First-principles data

When a (110)-oriented Na2Se5Si2 surface [Cmcm] is calculated with r2SCAN+rVV10, the γ_surf is 0.20 J m⁻². When the (10-1) surface of La2AgSbO6 [P21/c] is calculated with DFT-r2SCAN, the γ_surf is 1.00 J m⁻². We ran r2SCAN+rVV10 on a (100)-oriented Au2CuNbSe4 surface [P-42m] and found that its γ_surf is 0.49 J m⁻². When a (100)-oriented MgO4Sc2 surface [Fd-3m] is calculated with DFT-r2SCAN (remark: may be polar), the γ_surf is 1.98 J m⁻². We ran r2SCAN+rVV10 on a (11-22)-oriented NaRb2 surface [P63/mmc] (remark: perhaps lowered by a distortion) and found that its γ_surf is 0.09 J m⁻². When a (20-1)-oriented BeCuGaSe3 surface [Cm] is calculated with DFT-r2SCAN, the γ_surf is 0.56 J m⁻². We ran r2SCAN+rVV10 on a (111)-oriented GaInTe3 surface [Cc] (remark: may be polar) and found that its γ_surf is 0.47 J m⁻². We ran DFT-r2SCAN on a (010)-oriented Mg2Mo3N8Ta2 surface [Cmcm] (remark: may be polar) and found that its γ_surf is 2.57 J m⁻². When the (001) surface of CrSiF6 [P-1] is calculated with r2SCAN+U+rVV10, the γ_surf is 0.31 J m⁻². We ran DFT-r2SCAN on a (010)-oriented GeO5Sc2 surface [P-1] and found that its γ_surf is 1.01 J m⁻². When the (110) surface of Pd3Pb3Bi4 [I422] is calculated with r2SCAN+rVV10, the γ_surf is 0.64 J m⁻². We ran DFT-r2SCAN on a (010)-oriented Bi8O43Ti16 surface [P1] and found that its γ_surf is 0.87 J m⁻². We ran DFT-r2SCAN on a (10-17)-oriented ilmenite-type O3TiZn surface [R-3] and found that its γ_surf is 0.84 J m⁻². When a (123)-oriented O4SSr surface [I41/a] is calculated with DFT-r2SCAN (remark: perhaps lowered by a distortion), the γ_surf is 0.61 J m⁻². When a (10-11)-oriented NiAs-type MgSe surface [P63/mmc] is calculated with DFT-r2SCAN, the γ_surf is 0.66 J m⁻². When a (111)-oriented BaBeCa7Mn15P16 surface [Cm] is calculated with DFT-r2SCAN (remark: may be polar), the γ_surf is 1.03 J m⁻². We ran DFT-r2SCAN on a (103)-oriented AgGeInS4 surface [I-4] and found that its γ_surf is 0.47 J m⁻². We ran DFT-r2SCAN on a (001)-oriented Au4Ba2K surface [I-42d] and found that its γ_surf is 0.42 J m⁻². We ran DFT-r2SCAN on a (11-21)-oriented Si4TaW surface [P6422] and found that its γ_surf is 2.12 J m⁻². We ran r2SCAN+rVV10 on a (31-1)-oriented Cl4Cs2F2Th surface [C2/m] and found that its γ_surf is 0.23 J m⁻². When the (0001) surface of FrNb3O6 [R-3] is calculated with r2SCAN+rVV10 (remark: may be polar), the γ_surf is 0.69 J m⁻². When the (112) surface of CaTa2O4 [Cmcm] is calculated with DFT-r2SCAN (remark: perhaps lowered by a distortion), the γ_surf is 0.74 J m⁻². We ran DFT-r2SCAN on a (0001)-oriented N3ScZn3 surface [P-3m1] and found that its γ_surf is 0.37 J m⁻². We ran DFT-r2SCAN on a (001)-oriented Ru2Si2Sm surface [P4/nmm] and found that its γ_surf is 1.69 J m⁻².